1. Si2N2O [Cmc21], Sb substituting for Si, 1 in 12: PBE+D3(BJ) calculated widest gap near the Fermi level 2.143 eV, calculated gap between filled and empty levels 0.604 eV
2. ordered Mg$_{0.5}$Zn$_{0.5}$O [#166]: PBE+D3 calculated widest gap near the Fermi level 2.678 eV, calculated gap between filled and empty levels 2.678 eV; vs observed: Mg0.5Zn0.5O (alloy): band gap 4.5 eV (film, metastable solid solution)
3. ordered Mg$_{0.25}$Cd$_{0.75}$S$_{0.75}$Se$_{0.25}$ [#160], neutral Se-on-S antisite (next to 1 Cd and 3 Mg), 32-atom supercell: DFT (PBE) calculated widest gap near the Fermi level 0.971 eV, calculated gap between filled and empty levels 0.971 eV
4. SnF$_{2}$ (tin difluoride) [#19], neutral interstitial Cu atom, 24-atom supercell: DFT (PBE) calculated widest gap near the Fermi level 1.060 eV, calculated gap between filled and empty levels 0.000 eV
5. HfZrO4 [I41/a]: HSE06 hybrid DFT calculated widest gap near the Fermi level 5.973 eV, calculated gap between filled and empty levels 5.973 eV
6. GeSi$_{2}$N$_{4}$ [#11], Se on the N site (site 3 of 4), 1/16 substitution: HSE06@PBE calculated widest gap near the Fermi level 1.734 eV, calculated gap between filled and empty levels 0.878 eV, net spin moment of the cell 1 μB, largest spin moment on one atom 0.186 μB
7. InAlO3 [P63/mmc], neutral O vacancy (3-fold site), 30-atom cell: PBEsol+D3(BJ) calculated widest gap near the Fermi level 0.796 eV, calculated gap between filled and empty levels 0.782 eV
8. ordered Si$_{0.5}$Ge$_{2.5}$N$_{4}$ [#82]: HSE06 hybrid DFT calculated widest gap near the Fermi level 3.663 eV, calculated gap between filled and empty levels 3.663 eV
9. ordered SnS$_{1.5}$Se$_{0.5}$ [#46]: SCAN calculated widest gap near the Fermi level 1.044 eV, calculated gap between filled and empty levels 1.044 eV
10. MoSeTe, neutral Te vacancy in a sheet, 36-atom cell: HSE06@PBE calculated widest gap near the Fermi level 1.484 eV, calculated gap between filled and empty levels 1.484 eV
11. CuGaSSe [#9], biaxial ε$_{∥}$ = +0.75% on (001) ≡ {001}_tet: HSE03 calculated widest gap near the Fermi level 1.309 eV, calculated gap between filled and empty levels 1.309 eV; vs observed: unstrained CuGaSSe (I-42d): optical gap 1.92 eV (absorption)
12. indium gallium nitride InGa$_{5}$N$_{6}$ [#146], Si on the Ga site (site 3 of 3), 1/10 substitution: RPBE calculated widest gap near the Fermi level 1.517 eV, calculated gap between filled and empty levels 0.000 eV
13. ordered In$_{0.5}$Ga$_{0.5}$O, 2D slab: DFT (PBEsol) calculated widest gap near the Fermi level 0.800 eV, calculated gap between filled and empty levels 0.800 eV
14. InGa2N3 [Cm], Al substituting for In (site 1 of 2), 1 in 4: r2SCAN meta-GGA calculated widest gap near the Fermi level 1.387 eV, calculated gap between filled and empty levels 1.387 eV
15. GeSnO4 [Pmn21]: HSE06@PBE calculated widest gap near the Fermi level 2.832 eV, calculated gap between filled and empty levels 2.832 eV
16. CsCaCl3 [Cmmm], neutral Li interstitial, under -1.5% of biaxial strain in the (110) plane (on the ordered crystal's own axes), 30-atom cell: DFT (PBE) calculated widest gap near the Fermi level 5.276 eV, calculated gap between filled and empty levels 0.000 eV